Simulation summary

Ba2 O6 Pt1 Sn1 (R3̄m) was studied in DFT (r2SCAN), where its mean Bader charge (Ba) equals 1.62 e, its mean Bader charge (Pt) equals 1.57 e, its mean Bader charge (Sn) equals 2.52 e and its mean Bader charge (O) equals -1.22 e. Cu10Hg3Zn2Sn5S20 (C2) was studied in DFT (r2SCAN), where its calculated band gap equals 0.12 eV. Ag1 Au6 Ba2 Sn1 (C2/m) was studied in DFT (r2SCAN), where its formation energy equals -0.48 eV/atom. Mg2 Pt2 Rh1 Y3 Zn1 (Amm2) was studied in DFT (r2SCAN), where its electrons per atom (filled shells, Y 4d) equals 2.2, its band centre from the Fermi level (filled shells, Y 4d) equals -2.57 eV, its electrons per atom (filled shells, Rh 4d) equals 8.8, its band centre from the Fermi level (filled shells, Rh 4d) equals -2.33 eV, its electrons per atom (filled shells, Pt 5d) equals 9.1 and its band centre from the Fermi level (filled shells, Pt 5d) equals -3.59 eV. Within DFT (r2SCAN), Ag4Zn5 (I4/mmm) is found to have a volume of 15.4 Å³/atom. Al1 In1 La1 (P6̄m2) was studied in DFT (r2SCAN), where its calculated band gap equals 0.00 eV. MnPd3Al4 (P4/mmm) was studied in DFT (r2SCAN), where its mean Bader basin volume (Mn) equals 16.2 Å³, its mean Bader basin volume (Pd) equals 21.7 Å³ and its mean Bader basin volume (Al) equals 8.0 Å³. Within DFT (r2SCAN), Ca1 Mn4 S8 (R3̄m) is found to have a magnetisation of 0.19 T and a spin polarisation at Fermi level of 11 %. Within r2SCAN+rVV10, Cl6 Hf1 Hg3 S2 (P2₁/c) is found to have a calculated band gap of 3.24 eV. Ba1 Ga2 Mg1 Zn2 (P3̄m1) was studied in DFT (r2SCAN), where its mean interband ε2 from 800 to 2500 nm equals 20. Within r2SCAN+rVV10, Ca1 Cl6 Pt1 (C2/c) is found to have an electron effective mass of 3.10 m_e. Au2 In1 Ni1 O6 (C2/c) was studied in r2SCAN+U, where its magnetic moment equals 0.00 μB/atom. Ba2La3Ti3NbO15 (P3c1) was studied in DFT (r2SCAN), where its mean Bader charge (Ba) equals 1.61 e, its mean Bader charge (La) equals 2.18 e, its mean Bader charge (Ti) equals 2.30 e, its mean Bader charge (Nb) equals 2.78 e and its mean Bader charge (O) equals -1.29 e. double perovskite LiSm₂IrO₆ was studied in DFT (r2SCAN), where its net moment without 4f moments equals 0.00 μB per formula unit. Cd1 I1 O4 Re1 (C2/m) was studied in DFT (r2SCAN), where its electrons per atom (filled shells, I 5p) equals 5.5 and its band centre from the valence band top (filled shells, I 5p) equals -1.23 eV. Ga1 Ni2 O7 Sr2 Y1 (Ima2) was studied in DFT (r2SCAN), where its mean spins with what they induce (Ni) equals 1.86 μB.